First-principles data

GGA-PBEsol gives the (100) surface of In5P3Sb2 [C2] (14.5 Å film) an electron affinity χ of 3.60 eV.
LDA gives the (10-11) surface of intermetallic Ca3Mg4Y2 [P-3m1, No. 164] (12.9-Å-thick slab) an E_vac − E_F of 3.18 eV.
r²SCAN predicts that a neutral magnesium-site vacancy in magnesium platinum boride (Mg2Pt6B) [P4/mmm, No. 123] (36-atom simulation cell) has an average outward movement of the atoms coordinating the defect site of 0.075 angstrom and a displacement d_max of the most displaced host atom of 0.320 angstrom.
GGA-PBEsol gives Ga3AlBAs5 [Imm2] a longitudinal sound velocity v_l (polycrystalline) of 5.353 km/s, a S-wave velocity of the polycrystalline material of 3.105 km/s and a Debye temperature Θ_D from the average sound velocity of 373.5 K.
GGA-PBEsol gives zinc-blende InP [F-43m] a shear modulus (VRH average) of 31.99 GPa, a Young's modulus E in the Hill approximation of 82.64 GPa, an elastic stiffness constant C11 of 93.25 GPa, an elastic stiffness constant C12 of 52.50 GPa, an elastic stiffness constant C44 of 43.30 GPa and a Voigt-Reuss-Hill Poisson ratio ν_VRH of 0.292. When it is measured, the shear modulus is 33 GPa, the Young's modulus is 89 GPa, the C11 is 101.1 GPa (298 K), the C12 is 57.6 GPa (cubic ZnS structure), the C44 is 46 GPa (cubic ZnS structure) and the Poisson's ratio is 0.37 (zincblende, single crystal, 300 K, stress and strain within (111) plane, derived from measured elastic constants, ultrasound velocity).
HISS gives the (010) surface of BiNSr2Zn [P21/m, No. 11] (8.4-Å-thick slab) an ionization potential of 3.90 eV.
HSE gives Ag substituting for Cd in Pb3CdS2Te2 [Pm] (1 in 4) a calculated widest band gap in the vicinity of the Fermi level of 0.713 eV and a calculated E_LUMO − E_HOMO of 0.000 eV.
GGA-PBEsol predicts that cesium rubidium thallium chloride (CsRbTlCl5) [Imm2, No. 44] has a mixing energy relative to Cs2TlCl5 and Rb2TlCl5 in the I4mm structure of 1.452 meV atom⁻¹.
HSEsol gives niobium palladium platinum germanide (Nb4Pd3PtGe4) [Pm, No. 6] a density of states within about 0.4 eV of the Fermi energy of 0.409 states/eV per atom and a mixing energy relative to NbPtGe and NbPdGe in the Pnma structure of -3.742 meV atom⁻¹.
r²SCAN predicts that the (11-20) surface of ordered In0.5Al1.5NAs [P3m1, No. 156] (5.5-Å-thick slab) (remark: doubtful: it includes the strain energy of another functional's geometry) has a surface energy σ of 0.69 J/m².
GGA-PBEsol predicts that the (11-20) surface of manganese platinum germanide (MnPtGe) [P-6m2, No. 187] (10.6-Å-thick slab) has a surface energy σ of 1.51 J/m².
r²SCAN gives the (100) surface of AlP3Si [Pnma, No. 62] (11.7-Å-thick slab) (remark: doubtful: the cells may differ in a second way, such as a distortion that only some of them made, so their differences needn't come from the stated change) a surface energy σ of 0.91 J/m².